DFT results

Calculations on orthorhombic Sr₂IrPtSn₄ (Amm2, orthorhombic) with DFT (r2SCAN) yield a Sn 5p electron count per atom (filled states) of 2.9 and a DOS-weighted average of E − EF over occupied Sn 5p states of -3.05 eV.